Al(CH$_{3}$)$_{3}$(ads) on (Al,Rh)-terminated RhAl(110) with CH$_{3}$(ads) already present at 7.9 nm⁻² (supercell area of 1.01 nm²) was studied in r²SCAN+rVV10//rev-vdW-DF2 (remark: the same calculation in rev-vdW-DF2 missed its lab check on clean surfaces; an adsorbed state may be short-lived), where its ΔE$_{ads}$ (negative for stable adsorption) equals -0.63 eV.

Within RPBE//rev-vdW-DF2, Rh(acac)(cod) adsorbed on Rh(111) precovered with 4.5 C2H5 per nm² (1.57 nm² cell, acac: acetylacetonate, cod: 1,5-cyclooctadiene) (remark: the same calculation in rev-vdW-DF2 missed its lab check on clean surfaces) is found to have a ΔE$_{ads}$ (negative for stable adsorption) of 1.33 eV.